Q: What does HSEsol give for P2O3 (R3m)?
A: The theoretical bandgap is 5.36 eV.

Task: estimate the DFT-HSE06 result for InMg2Sr (F-43m).
Answer: theoretical bandgap 0.00 eV

Q: What does DFT-PBEsol give for NbFeCoSi (F-43m)?
A: The theoretical bandgap is 0.00 eV.

Task: estimate the SG4 result for B5N3PAs (Imm2) (remark: doubtful: the gap is so narrow that the bands may be crossed or inverted).
Answer: theoretical bandgap 0.07 eV

Task: estimate the SCAN+rVV10 result for NaYO2 (C2/m).
Answer: theoretical bandgap 5.10 eV

Task: estimate the DFT-HSE06 result for Mg4LiAg2 (R-3m) (on the lattice of Mg4PdAg2).
Answer: theoretical bandgap 0.00 eV

Task: estimate the DFT-HSE06 result for Mg2CdCuS4 (R3m).
Answer: theoretical bandgap 0.00 eV

Q: What does DFT-HSE06 give for LaCuNiGe2 (I-4m2)?
A: The theoretical bandgap is 0.00 eV.